Relaxed structures from a DFT study of CH3CH2CH3 adsorbed on Al/Cu-terminated η2-CuAl(001) (axes b < c < a)

They can include metastable forms and reference structures, such as a clean host or a free molecule. Learned potentials proposed many of the starting structures, and made any amorphous part.

A slab (Al60C3Cu55H8), relaxed in rev-vdW-DF2 with the first 80 atoms held:
126
Lattice="11.861 0 0 -5.7262 10.3872 0 0 0 30" pbc="T T F"
Al 3.222 1.439 6
Cu 5.719 1.651 6.026
Al -0.295 3.516 6
Cu 2.202 3.728 6.026
Al 8.048 5.594 6
Cu -1.315 5.806 6.026
Al 4.531 7.671 6
Cu 7.028 7.883 6.026
Al 1.013 9.749 6
Cu 3.511 9.961 6.026
Al 8.217 1.863 6.053
Al 4.699 3.94 6.053
Al 1.182 6.018 6.053
Al -2.335 8.095 6.053
Al 6.008 10.173 6.053
Cu 1.074 1.818 7.314
Cu 9.417 3.895 7.314
Cu 5.9 5.973 7.314
Cu 2.382 8.05 7.314
Cu -1.135 10.128 7.314
Cu 10.333 1.429 7.399
Cu 6.815 3.507 7.399
Cu 3.298 5.584 7.399
Cu -0.219 7.662 7.399
Cu -3.737 9.739 7.399
Al 5.745 1.694 8.638
Al 2.228 3.772 8.638
Al -1.29 5.849 8.638
Al 7.054 7.926 8.638
Al 3.536 10.004 8.638
Al 2.954 0.985 8.86
Al -0.563 3.063 8.86
Al 7.78 5.14 8.86
Al 4.263 7.217 8.86
Al 0.745 9.295 8.86
Al 0.163 0.276 9.083
Al 8.507 2.353 9.083
Al 4.989 4.431 9.083
Al 1.472 6.508 9.083
Al -2.046 8.586 9.083
Cu 7.436 0.541 10.321
Cu 3.919 2.618 10.321
Cu 0.401 4.696 10.321
Cu -3.116 6.773 10.321
Cu 5.227 8.851 10.321
Cu 4.834 0.152 10.406
Cu 1.317 2.229 10.406
Cu -2.201 4.307 10.406
Cu 6.143 6.384 10.406
Cu 2.625 8.462 10.406
Al 9.552 0.107 11.668
Cu 0.189 0.319 11.694
Al 2.686 0.531 11.72
Al 6.035 2.185 11.668
Cu 8.532 2.397 11.694
Al -0.832 2.608 11.72
Al 2.517 4.262 11.668
Cu 5.015 4.474 11.694
Al 7.512 4.686 11.72
Al -1 6.34 11.668
Cu 1.497 6.551 11.694
Al 3.995 6.763 11.72
Al -4.518 8.417 11.668
Cu -2.02 8.629 11.694
Al 0.477 8.841 11.72
Cu 7.404 0.486 12.982
Cu 3.886 2.564 12.982
Cu 0.369 4.641 12.982
Cu -3.148 6.718 12.982
Cu 5.195 8.796 12.982
Cu 4.802 0.097 13.067
Cu 1.284 2.175 13.067
Cu -2.233 4.252 13.067
Cu 6.111 6.33 13.067
Cu 2.593 8.407 13.067
Al 0.214 0.362 14.305
Al 8.557 2.44 14.305
Al 5.04 4.517 14.305
Al 1.523 6.595 14.305
Al -1.995 8.672 14.305
Al 5.785 1.759 14.537
Al 2.266 3.837 14.537
Al -1.251 5.914 14.537
Al 7.091 7.992 14.537
Al 3.579 10.076 14.525
Al 2.987 1.039 14.761
Al -0.532 3.117 14.758
Al 7.812 5.195 14.761
Al 4.295 7.272 14.76
Al 0.778 9.35 14.76
Cu 10.254 1.294 16.076
Cu 6.736 3.373 16.075
Cu 3.219 5.451 16.075
Cu -0.298 7.528 16.075
Cu -3.815 9.605 16.075
Cu 7.699 0.986 16.186
Cu 4.182 3.063 16.184
Cu 0.664 5.141 16.184
Cu -2.854 7.219 16.185
Cu 5.491 9.295 16.184
Al 0.596 1.005 17.116
Al 8.937 3.084 17.116
Al 5.419 5.158 17.123
Al 1.899 7.23 17.132
Al -1.616 9.313 17.123
Cu 3.053 1.15 17.269
Al 5.524 1.316 17.319
Cu -0.465 3.228 17.266
Al 2.005 3.394 17.317
Cu 7.877 5.306 17.27
Al -1.513 5.472 17.317
Cu 4.36 7.379 17.268
Al 6.829 7.551 17.32
Cu 0.841 9.458 17.27
Al 3.308 9.616 17.295
H 9.636 0.165 19.468
H -0.041 1.284 20.068
H 9.615 2.617 20.077
C 9.84 0.498 20.511
H 8.088 1.805 20.521
H 6.087 9.942 20.514
C 11.349 0.531 20.724
C 9.168 1.848 20.731
H 3.652 10.117 21.154
H -0.265 0.806 21.762
H 9.298 2.191 21.77

A slab (Al60C3Cu55H8), relaxed in rev-vdW-DF2 with the first 80 atoms held:
126
Lattice="11.861 0 0 -5.7262 10.3872 0 0 0 30" pbc="T T F"
Al 3.222 1.439 6
Cu 5.719 1.651 6.026
Al -0.295 3.516 6
Cu 2.202 3.728 6.026
Al 8.048 5.594 6
Cu -1.315 5.806 6.026
Al 4.531 7.671 6
Cu 7.028 7.883 6.026
Al 1.013 9.749 6
Cu 3.511 9.961 6.026
Al 8.217 1.863 6.053
Al 4.699 3.94 6.053
Al 1.182 6.018 6.053
Al -2.335 8.095 6.053
Al 6.008 10.173 6.053
Cu 1.074 1.818 7.314
Cu 9.417 3.895 7.314
Cu 5.9 5.973 7.314
Cu 2.382 8.05 7.314
Cu -1.135 10.128 7.314
Cu 10.333 1.429 7.399
Cu 6.815 3.507 7.399
Cu 3.298 5.584 7.399
Cu -0.219 7.662 7.399
Cu -3.737 9.739 7.399
Al 5.745 1.694 8.638
Al 2.228 3.772 8.638
Al -1.29 5.849 8.638
Al 7.054 7.926 8.638
Al 3.536 10.004 8.638
Al 2.954 0.985 8.86
Al -0.563 3.063 8.86
Al 7.78 5.14 8.86
Al 4.263 7.217 8.86
Al 0.745 9.295 8.86
Al 0.163 0.276 9.083
Al 8.507 2.353 9.083
Al 4.989 4.431 9.083
Al 1.472 6.508 9.083
Al -2.046 8.586 9.083
Cu 7.436 0.541 10.321
Cu 3.919 2.618 10.321
Cu 0.401 4.696 10.321
Cu -3.116 6.773 10.321
Cu 5.227 8.851 10.321
Cu 4.834 0.152 10.406
Cu 1.317 2.229 10.406
Cu -2.201 4.307 10.406
Cu 6.143 6.384 10.406
Cu 2.625 8.462 10.406
Al 9.552 0.107 11.668
Cu 0.189 0.319 11.694
Al 2.686 0.531 11.72
Al 6.035 2.185 11.668
Cu 8.532 2.397 11.694
Al -0.832 2.608 11.72
Al 2.517 4.262 11.668
Cu 5.015 4.474 11.694
Al 7.512 4.686 11.72
Al -1 6.34 11.668
Cu 1.497 6.551 11.694
Al 3.995 6.763 11.72
Al -4.518 8.417 11.668
Cu -2.02 8.629 11.694
Al 0.477 8.841 11.72
Cu 7.404 0.486 12.982
Cu 3.886 2.564 12.982
Cu 0.369 4.641 12.982
Cu -3.148 6.718 12.982
Cu 5.195 8.796 12.982
Cu 4.802 0.097 13.067
Cu 1.284 2.175 13.067
Cu -2.233 4.252 13.067
Cu 6.111 6.33 13.067
Cu 2.593 8.407 13.067
Al 0.214 0.362 14.305
Al 8.557 2.44 14.305
Al 5.04 4.517 14.305
Al 1.523 6.595 14.305
Al -1.995 8.672 14.305
Al 5.783 1.76 14.537
Al 2.266 3.837 14.537
Al -1.252 5.915 14.536
Al 7.094 7.994 14.532
Al 3.575 10.069 14.536
Al 2.986 1.039 14.757
Al -0.531 3.118 14.762
Al 7.812 5.196 14.761
Al 4.297 7.272 14.762
Al 0.778 9.35 14.763
Cu 10.253 1.296 16.076
Cu 6.738 3.373 16.075
Cu 3.219 5.452 16.075
Cu -0.298 7.527 16.076
Cu -3.816 9.605 16.077
Cu 7.7 0.985 16.183
Cu 4.182 3.065 16.185
Cu 0.663 5.141 16.182
Cu -2.853 7.218 16.182
Cu 5.489 9.295 16.181
Al 0.593 1.008 17.113
Al 8.937 3.081 17.125
Al 5.418 5.157 17.124
Al 1.901 7.237 17.124
Al -1.612 9.316 17.114
Cu 3.053 1.153 17.265
Al 5.525 1.318 17.317
Cu -0.466 3.229 17.272
Al 2.004 3.398 17.317
Cu 7.878 5.304 17.27
Al -1.513 5.474 17.318
Cu 4.359 7.383 17.271
Al 6.829 7.545 17.307
Cu 0.844 9.46 17.272
Al 3.315 9.628 17.318
H -3 8.533 19.734
H -5.217 9.885 19.712
H 2.747 0.673 19.857
C 0.843 0.009 20.633
H 0.394 1.014 20.643
C 2.366 0.065 20.702
C -2.715 9.071 20.656
H -1.616 9.13 20.684
H -3.041 8.447 21.504
H -5.303 9.83 21.48
H 2.68 0.595 21.617

A slab (Al60C3Cu55H8), relaxed in rev-vdW-DF2 with the first 80 atoms held:
126
Lattice="11.861 0 0 -5.7262 10.3872 0 0 0 30" pbc="T T F"
Al 3.222 1.439 6
Cu 5.719 1.651 6.026
Al -0.295 3.516 6
Cu 2.202 3.728 6.026
Al 8.048 5.594 6
Cu -1.315 5.806 6.026
Al 4.531 7.671 6
Cu 7.028 7.883 6.026
Al 1.013 9.749 6
Cu 3.511 9.961 6.026
Al 8.217 1.863 6.053
Al 4.699 3.94 6.053
Al 1.182 6.018 6.053
Al -2.335 8.095 6.053
Al 6.008 10.173 6.053
Cu 1.074 1.818 7.314
Cu 9.417 3.895 7.314
Cu 5.9 5.973 7.314
Cu 2.382 8.05 7.314
Cu -1.135 10.128 7.314
Cu 10.333 1.429 7.399
Cu 6.815 3.507 7.399
Cu 3.298 5.584 7.399
Cu -0.219 7.662 7.399
Cu -3.737 9.739 7.399
Al 5.745 1.694 8.638
Al 2.228 3.772 8.638
Al -1.29 5.849 8.638
Al 7.054 7.926 8.638
Al 3.536 10.004 8.638
Al 2.954 0.985 8.86
Al -0.563 3.063 8.86
Al 7.78 5.14 8.86
Al 4.263 7.217 8.86
Al 0.745 9.295 8.86
Al 0.163 0.276 9.083
Al 8.507 2.353 9.083
Al 4.989 4.431 9.083
Al 1.472 6.508 9.083
Al -2.046 8.586 9.083
Cu 7.436 0.541 10.321
Cu 3.919 2.618 10.321
Cu 0.401 4.696 10.321
Cu -3.116 6.773 10.321
Cu 5.227 8.851 10.321
Cu 4.834 0.152 10.406
Cu 1.317 2.229 10.406
Cu -2.201 4.307 10.406
Cu 6.143 6.384 10.406
Cu 2.625 8.462 10.406
Al 9.552 0.107 11.668
Cu 0.189 0.319 11.694
Al 2.686 0.531 11.72
Al 6.035 2.185 11.668
Cu 8.532 2.397 11.694
Al -0.832 2.608 11.72
Al 2.517 4.262 11.668
Cu 5.015 4.474 11.694
Al 7.512 4.686 11.72
Al -1 6.34 11.668
Cu 1.497 6.551 11.694
Al 3.995 6.763 11.72
Al -4.518 8.417 11.668
Cu -2.02 8.629 11.694
Al 0.477 8.841 11.72
Cu 7.404 0.486 12.982
Cu 3.886 2.564 12.982
Cu 0.369 4.641 12.982
Cu -3.148 6.718 12.982
Cu 5.195 8.796 12.982
Cu 4.802 0.097 13.067
Cu 1.284 2.175 13.067
Cu -2.233 4.252 13.067
Cu 6.111 6.33 13.067
Cu 2.593 8.407 13.067
Al 0.214 0.362 14.305
Al 8.557 2.44 14.305
Al 5.04 4.517 14.305
Al 1.523 6.595 14.305
Al -1.995 8.672 14.305
Al 5.784 1.76 14.535
Al 2.266 3.836 14.538
Al -1.25 5.916 14.534
Al 7.093 7.992 14.534
Al 3.578 10.075 14.526
Al 2.987 1.038 14.76
Al -0.533 3.118 14.761
Al 7.812 5.195 14.762
Al 4.295 7.271 14.758
Al 0.778 9.349 14.761
Cu 10.253 1.293 16.077
Cu 6.737 3.372 16.074
Cu 3.219 5.45 16.075
Cu -0.298 7.527 16.075
Cu -3.815 9.604 16.075
Cu 7.697 0.985 16.182
Cu 4.182 3.062 16.184
Cu 0.664 5.14 16.184
Cu -2.853 7.217 16.184
Cu 5.49 9.294 16.183
Al 0.595 1.006 17.116
Al 8.935 3.077 17.127
Al 5.418 5.156 17.123
Al 1.899 7.231 17.131
Al -1.618 9.311 17.126
Cu 3.053 1.149 17.268
Al 5.523 1.314 17.317
Cu -0.467 3.226 17.27
Al 2.005 3.393 17.319
Cu 7.878 5.302 17.27
Al -1.514 5.469 17.314
Cu 4.36 7.379 17.267
Al 6.83 7.545 17.311
Cu 0.84 9.457 17.271
Al 3.308 9.62 17.294
H 9.636 0.066 19.64
H 6.351 9.832 19.781
H -0.042 1.163 20.198
H 4.488 8.092 20.339
C 11.611 0.128 20.513
C 4.388 10.247 20.624
H 2.986 8.643 21.114
C 4.07 8.819 21.055
H 9.651 0.58 21.319
H -5.469 10.351 21.477
H 4.504 8.602 22.043

A slab (Al60C3Cu55H8), relaxed in rev-vdW-DF2 with the first 80 atoms held:
126
Lattice="11.861 0 0 -5.7262 10.3872 0 0 0 30" pbc="T T F"
Al 3.222 1.439 6
Cu 5.719 1.651 6.026
Al -0.295 3.516 6
Cu 2.202 3.728 6.026
Al 8.048 5.594 6
Cu -1.315 5.806 6.026
Al 4.531 7.671 6
Cu 7.028 7.883 6.026
Al 1.013 9.749 6
Cu 3.511 9.961 6.026
Al 8.217 1.863 6.053
Al 4.699 3.94 6.053
Al 1.182 6.018 6.053
Al -2.335 8.095 6.053
Al 6.008 10.173 6.053
Cu 1.074 1.818 7.314
Cu 9.417 3.895 7.314
Cu 5.9 5.973 7.314
Cu 2.382 8.05 7.314
Cu -1.135 10.128 7.314
Cu 10.333 1.429 7.399
Cu 6.815 3.507 7.399
Cu 3.298 5.584 7.399
Cu -0.219 7.662 7.399
Cu -3.737 9.739 7.399
Al 5.745 1.694 8.638
Al 2.228 3.772 8.638
Al -1.29 5.849 8.638
Al 7.054 7.926 8.638
Al 3.536 10.004 8.638
Al 2.954 0.985 8.86
Al -0.563 3.063 8.86
Al 7.78 5.14 8.86
Al 4.263 7.217 8.86
Al 0.745 9.295 8.86
Al 0.163 0.276 9.083
Al 8.507 2.353 9.083
Al 4.989 4.431 9.083
Al 1.472 6.508 9.083
Al -2.046 8.586 9.083
Cu 7.436 0.541 10.321
Cu 3.919 2.618 10.321
Cu 0.401 4.696 10.321
Cu -3.116 6.773 10.321
Cu 5.227 8.851 10.321
Cu 4.834 0.152 10.406
Cu 1.317 2.229 10.406
Cu -2.201 4.307 10.406
Cu 6.143 6.384 10.406
Cu 2.625 8.462 10.406
Al 9.552 0.107 11.668
Cu 0.189 0.319 11.694
Al 2.686 0.531 11.72
Al 6.035 2.185 11.668
Cu 8.532 2.397 11.694
Al -0.832 2.608 11.72
Al 2.517 4.262 11.668
Cu 5.015 4.474 11.694
Al 7.512 4.686 11.72
Al -1 6.34 11.668
Cu 1.497 6.551 11.694
Al 3.995 6.763 11.72
Al -4.518 8.417 11.668
Cu -2.02 8.629 11.694
Al 0.477 8.841 11.72
Cu 7.404 0.486 12.982
Cu 3.886 2.564 12.982
Cu 0.369 4.641 12.982
Cu -3.148 6.718 12.982
Cu 5.195 8.796 12.982
Cu 4.802 0.097 13.067
Cu 1.284 2.175 13.067
Cu -2.233 4.252 13.067
Cu 6.111 6.33 13.067
Cu 2.593 8.407 13.067
Al 0.214 0.362 14.305
Al 8.557 2.44 14.305
Al 5.04 4.517 14.305
Al 1.523 6.595 14.305
Al -1.995 8.672 14.305
Al 5.784 1.76 14.536
Al 2.266 3.837 14.536
Al -1.251 5.915 14.535
Al 7.096 7.996 14.528
Al 3.574 10.069 14.536
Al 2.987 1.038 14.758
Al -0.533 3.118 14.76
Al 7.812 5.195 14.761
Al 4.296 7.272 14.761
Al 0.777 9.349 14.761
Cu 10.254 1.295 16.075
Cu 6.738 3.372 16.075
Cu 3.22 5.451 16.075
Cu -0.298 7.528 16.075
Cu -3.817 9.604 16.078
Cu 7.7 0.985 16.185
Cu 4.182 3.063 16.184
Cu 0.663 5.141 16.183
Cu -2.852 7.217 16.185
Cu 5.489 9.293 16.179
Al 0.593 1.003 17.123
Al 8.937 3.078 17.126
Al 5.417 5.154 17.128
Al 1.902 7.237 17.121
Al -1.616 9.313 17.121
Cu 3.054 1.149 17.265
Al 5.523 1.317 17.316
Cu -0.466 3.228 17.268
Al 2.002 3.392 17.312
Cu 7.878 5.301 17.27
Al -1.514 5.47 17.317
Cu 4.36 7.381 17.271
Al 6.828 7.541 17.298
Cu 0.843 9.459 17.27
Al 3.316 9.627 17.319
H 0.149 0.218 19.441
H -3.612 9.137 20.029
H 6.703 8.29 20.3
H 2.23 1.331 20.375
C 0.456 0.077 20.502
C -4.535 9.135 20.632
H 0.755 2.218 20.822
C 1.294 1.268 20.954
H 11.368 0.043 21.063
H -4.246 8.945 21.678
H 1.565 1.174 22.017

A slab (Al60C3Cu55H8), relaxed in rev-vdW-DF2 with the first 80 atoms held:
126
Lattice="11.861 0 0 -5.7262 10.3872 0 0 0 30" pbc="T T F"
Al 3.222 1.439 6
Cu 5.719 1.651 6.026
Al -0.295 3.516 6
Cu 2.202 3.728 6.026
Al 8.048 5.594 6
Cu -1.315 5.806 6.026
Al 4.531 7.671 6
Cu 7.028 7.883 6.026
Al 1.013 9.749 6
Cu 3.511 9.961 6.026
Al 8.217 1.863 6.053
Al 4.699 3.94 6.053
Al 1.182 6.018 6.053
Al -2.335 8.095 6.053
Al 6.008 10.173 6.053
Cu 1.074 1.818 7.314
Cu 9.417 3.895 7.314
Cu 5.9 5.973 7.314
Cu 2.382 8.05 7.314
Cu -1.135 10.128 7.314
Cu 10.333 1.429 7.399
Cu 6.815 3.507 7.399
Cu 3.298 5.584 7.399
Cu -0.219 7.662 7.399
Cu -3.737 9.739 7.399
Al 5.745 1.694 8.638
Al 2.228 3.772 8.638
Al -1.29 5.849 8.638
Al 7.054 7.926 8.638
Al 3.536 10.004 8.638
Al 2.954 0.985 8.86
Al -0.563 3.063 8.86
Al 7.78 5.14 8.86
Al 4.263 7.217 8.86
Al 0.745 9.295 8.86
Al 0.163 0.276 9.083
Al 8.507 2.353 9.083
Al 4.989 4.431 9.083
Al 1.472 6.508 9.083
Al -2.046 8.586 9.083
Cu 7.436 0.541 10.321
Cu 3.919 2.618 10.321
Cu 0.401 4.696 10.321
Cu -3.116 6.773 10.321
Cu 5.227 8.851 10.321
Cu 4.834 0.152 10.406
Cu 1.317 2.229 10.406
Cu -2.201 4.307 10.406
Cu 6.143 6.384 10.406
Cu 2.625 8.462 10.406
Al 9.552 0.107 11.668
Cu 0.189 0.319 11.694
Al 2.686 0.531 11.72
Al 6.035 2.185 11.668
Cu 8.532 2.397 11.694
Al -0.832 2.608 11.72
Al 2.517 4.262 11.668
Cu 5.015 4.474 11.694
Al 7.512 4.686 11.72
Al -1 6.34 11.668
Cu 1.497 6.551 11.694
Al 3.995 6.763 11.72
Al -4.518 8.417 11.668
Cu -2.02 8.629 11.694
Al 0.477 8.841 11.72
Cu 7.404 0.486 12.982
Cu 3.886 2.564 12.982
Cu 0.369 4.641 12.982
Cu -3.148 6.718 12.982
Cu 5.195 8.796 12.982
Cu 4.802 0.097 13.067
Cu 1.284 2.175 13.067
Cu -2.233 4.252 13.067
Cu 6.111 6.33 13.067
Cu 2.593 8.407 13.067
Al 0.214 0.362 14.305
Al 8.557 2.44 14.305
Al 5.04 4.517 14.305
Al 1.523 6.595 14.305
Al -1.995 8.672 14.305
Al 5.784 1.76 14.535
Al 2.266 3.836 14.538
Al -1.25 5.916 14.534
Al 7.092 7.992 14.535
Al 3.578 10.075 14.526
Al 2.987 1.039 14.76
Al -0.533 3.118 14.76
Al 7.812 5.195 14.761
Al 4.295 7.272 14.759
Al 0.778 9.349 14.761
Cu 10.253 1.294 16.076
Cu 6.737 3.373 16.075
Cu 3.219 5.451 16.075
Cu -0.298 7.528 16.075
Cu -3.815 9.604 16.076
Cu 7.697 0.985 16.182
Cu 4.182 3.063 16.185
Cu 0.664 5.14 16.184
Cu -2.854 7.217 16.185
Cu 5.49 9.296 16.184
Al 0.595 1.006 17.116
Al 8.935 3.077 17.126
Al 5.419 5.157 17.123
Al 1.898 7.232 17.131
Al -1.618 9.312 17.125
Cu 3.053 1.149 17.268
Al 5.523 1.315 17.317
Cu -0.467 3.227 17.269
Al 2.005 3.393 17.319
Cu 7.877 5.303 17.27
Al -1.514 5.469 17.314
Cu 4.36 7.38 17.268
Al 6.83 7.547 17.314
Cu 0.84 9.458 17.27
Al 3.307 9.62 17.295
H 9.618 0.163 19.628
H 6.329 9.928 19.824
H -0.067 1.269 20.195
H 4.455 8.205 20.395
C 11.578 0.243 20.531
C 4.353 10.367 20.624
H 2.939 8.778 21.127
C 4.025 8.951 21.084
H 9.607 0.717 21.295
H 0.208 0.101 21.507
H 4.44 8.758 22.086
